| crystal | space group | case | method | remark | result |
|---|---|---|---|---|---|
| C2H8N4O3 | P21/c | pressure: 1 GPa | rVV10 | doubtful | hole mass (harmonic mean over directions) 3.638 m_e |
| Ba2CoHgO4 | P2/m | - | r²SCAN | - | hole mass (harmonic mean over directions) 1.453 m_e; largest spin moment on one atom 2.494 μB |
| C6H14N4O4Te2 | P-1 | - | rVV10 | - | hole mass (harmonic mean over directions) 1.373 m_e; shear modulus (Hill average) 3.99 GPa; Young's modulus (Hill average) 10.63 GPa; Poisson's ratio (Hill average) 0.333 |
| ordered In0.25Ga0.75P | P3m1 | -3% equibiaxial strain in (10-10) | GAM | - | hole mass (harmonic mean over directions) 0.381 m_e |
| HgMgTe3Zn | Imm2 | - | PBEsol | - | hole mass (harmonic mean over directions) 0.168 m_e |
| F2H3NOSSi | P-1 | pressure: 0.5 GPa | r2SCAN+D3(BJ)-ATM | doubtful | hole mass (harmonic mean over directions) 4.519 m_e |
| BaAg2SiS3Se | Cmm2 | - | PBEsol | - | hole mass (harmonic mean over directions) 0.455 m_e |
| ordered Ga0.2Al0.8As0.2Sb0.8 | Imm2 | pressure: 1 GPa | r²SCAN | - | hole mass (harmonic mean over directions) 0.191 m_e |